Computed values

6R-TaS$_{2}$ (R3m, No. 160), lutetium-on-tantalum substitution (site 1 of 2), 1 in 8 by mBEEF => electronic DOS in a window of about ±0.4 eV centered on the Fermi energy 0.433 states/eV per atom
Ba$_{8}$N$_{4}$BrClI$_{2}$ (P2/m, No. 10) by SevenNet-0 (machine-learned potential) => V/N 31 Å³ per atom
(11$\bar{2}$0) HfTaCN surface (P3m1, No. 156), 9.3 Å film by EV93 => electronic DOS in a window of about ±0.2 eV centered on the Fermi energy 0.465 states/eV per atom
Si$_{8}$C$_{7}$Ge (Pmm2, No. 25) by r2SCAN+D3(BJ)-ATM => electronic DOS in a window of about ±0.4 eV centered on the Fermi energy 0.062 states/eV per atom
(100) Nb$_{5}$Pd$_{2}$ surface (I4/mmm, No. 139), 8.2 Å film by r²SCAN => surface energy σ 2.5 J/m2
D023 MgAg$_{3}$ by PET-MAD-S 1.6 (machine-learned potential) => formation energy per atom -0.1 eV atom⁻¹
Hf$_{2}$MnFeIr$_{2}$Al$_{2}$ (P$\bar{4}$m2, No. 115), zinc-on-manganese substitution, 1 in 4 by GAM (remark: doubtful: it includes the strain energy of another functional's geometry) => energy of substitution 0.0 eV
B$_{3}$N$_{2}$As (P3m1, No. 156), neutral boron-site vacancy (site 3 of 6), 48-atom cell by r²SCAN => electronic DOS in a window of about ±0.4 eV centered on the Fermi energy 0.043 states/eV per atom
(11$\bar{2}$0) Na$_{5}$HCl$_{4}$ surface (R$\bar{3}$m, No. 166), 5.8 Å film by r²SCAN => VBM depth below vacuum 4.9 eV
Mg3Zn8Al (R3m), Ca substituting for Mg (next to 1 Al, 3 Mg and 12 Zn), 16.7% Ca by r²SCAN => length of lattice vector a 5.181 Å, lattice parameter c 25.19 Å, ⟨d⟩ from the doped site to its 16 NNs 3.112 Å, relative change in mean atomic volume 2.744 %
(010) CrRh$_{2}$ surface (Cmcm, No. 63), 13.7 Å film by r2SCAN+rVV10 => electronic DOS in a window of about ±0.2 eV centered on the Fermi energy 1.276 states/eV per atom
La4FeNiO8 (C2/m) by N12 => net magnetic moment μ 0.3 μB/atom
NaLaS$_{2}$O$_{8}$ (P$\bar{1}$, No. 2), europium-on-lanthanum substitution, 1 in 4 by GGA-PBEsol => net magnetic moment of the simulation cell (spin only) 6 μB, highest spin magnetic moment among all atomic sites 6.158 μB
(11$\bar{2}$0) CaNiSi$_{2}$ surface (P6$_{3}$/mmc, No. 194), 9.6 Å film by HSE06 => electronic DOS in a window of about ±0.2 eV centered on the Fermi energy 0.299 states/eV per atom
Ti3Fe2Pd (P4/mmm), (110) surface, 6.1 Å film by EAM (force field) => surface energy σ 1.7 J/m2
W$_{2}$TiMoS$_{8}$ (P3m1, No. 156), neutral sulfur-site vacancy (site 6 of 8), 48-atom cell by r2SCAN+D3(BJ)+SOC => electronic DOS in a window of about ±0.4 eV centered on the Fermi energy 0.155 states/eV per atom